| crystal | space group | system | functional | remark | result |
|---|---|---|---|---|---|
| precursor complex in the gas-phase ligand metathesis of AlF3 with SiH3N(CH3)2 yielding Al(N(CH3)2)F2 and SiH3F | - | 2S+1 = 1 | PW6B95-D3(BJ)//ωB97X-D3(BJ) | not checked against measurements | 298 K enthalpy referenced to the isolated reactants -162.4 kJ/mol |
| diamond cubic Si | Fd-3m | interstitial C next to interstitial H, charge 0, spin 1/2, about C1 symmetry, nucleus: Si with 4 Si at 2.36 to 2.43 Å, 5.69 Å from the atom with the most spin | DD-PBE0 on HSE06 geometries | - | Voronoi spin population of the atom 0.043 electrons |
| BaCd | Pm-3m | - | r²SCAN + Boltzmann transport with electron-phonon scattering | this method missed its lab check on Hall coefficients for a constant mean free path | ordinary R_H (295 K, B → 0) 0.632 ×10⁻¹⁰ m³/C; 295 K carrier Hall mobility (phonon scattering only) 2.4 cm²/(V s) |
| beta-SiC | - | Hf atom occupying a Si lattice site, 1 × 10²⁰ neutral defects per cubic centimeter | HSE06 (partly with r²SCAN force constants) + T-matrix and Boltzmann transport | the same calculation in r2SCAN missed its lab check; from a small supercell, whose images affect the defect strongly | loss of lattice thermal conductivity (LTC) at 300 K 68 %; extra thermal resistivity at T = 300 K 3.9 m K/kW |
| SiH3Br* → SiH2Br* + H* on the Si-terminated Mo5Si3(110) surface | - | - | RPBE//rev-vdW-DF2 | not checked against measurements | energy change of the surface reaction, each species adsorbed on its own -0.74 eV |
| monoclinic HfO2 | - | C atom occupying an O lattice site, O site with Hf coordination number 3 and average bond distance 2.08 Å, supercell moment 1 μB for charge +1, 0 μB for charge 0, metastable atomic arrangement for charge 0 | DFT-HSE06 | it has rearranged away from the named sites; one charge is never the lowest (negative U); the host also self-traps holes; such energies were too low in their lab check | vertical transition energy for radiative hole capture, initial charge state 0 1.94 eV; vertical excitation energy from the VBM to the defect level, initial charge state +1 4.77 eV |
| neutral K atom interacting with a neutral Kr atom in vacuum | - | zero of energy at infinitely separated atoms, lowest electronic state obtained | scalar-relativistic Hartree-Fock | not checked against measurements | interatomic potential energy U(r) at r = 3.25 Å 0.213 eV; interatomic potential energy U(r) at r = 3.5 Å 0.144 eV |
| bare Mo(110) | - | Si atom (in SiH3; bonded to 3 H, and to 3 Mo of the surface) of the adsorbed product of the step SiH4 → SiH3* + H*, coverage 0.89 per nm² | PBEsol ΔSCF on r²SCAN+rVV10 geometries | its lab check passed, but had no case like this; the product may have lower forms | silicon 2p3/2 electron binding energy below the Fermi level after calibration against a single experimental peak 99.78 eV |
| H at the asymmetric 35.4° grain boundary (1 -4 1)/(-11 -4 5) (Σ27) in L12 Al3Sc | - | putative ground state, 1.88 solutes/nm² | DFT-r2SCAN | - | nearest-neighbor H-Al distance (shortest) 1.75 angstrom; Voronoi volume averaged over the hydrogen impurity atoms 12.8 Å^3 |
| tetragonal SrNi4Sn2 | I4/mcm, #140 | r2SCAN-optimized geometry | r²SCAN + Boltzmann transport with a constant mean free path | this method missed its lab check; the bands' parts of the mean Hall coefficient nearly cancel, so unequal scattering could change even its sign | apparent carrier conc. n_Hall at 295 K (from magnitude of avg. R_H) 6.27 ×10²² cm⁻³; Hall mobility at 295 K normalized to a 1 nm mean free path 0.669 cm²/(V s) |
| O_P substitutional impurity in free-standing 2D black phosphorus (phosphorene) | - | - | DFT-HSE06 | a charge is only barely stable | most stable charge state for E_F at midgap 0.00 e; most positive stable charge state 1 e; lowest thermodynamically stable charge state -1 e |
| first intermediate in the aqueous cleavage of the Si-C bond of Si(OSiH3)3-CH3 (a cluster model of a low-k organosilicate) by NH2O⁻ | - | 3 further explicit waters, etchant at 1 mol/L, associative path; at this point: adduct | B3LYP-D4/C-PCM | - | r(Si–C_leaving) 1.881 angstrom |